Computed values

Compound	Symmetry	Theory	Average volume per atom [Å³/atom]
rhombohedral lanthanum bismuth oxide (LaBiO$_3$)	R3c, #161	r²SCANh	17.1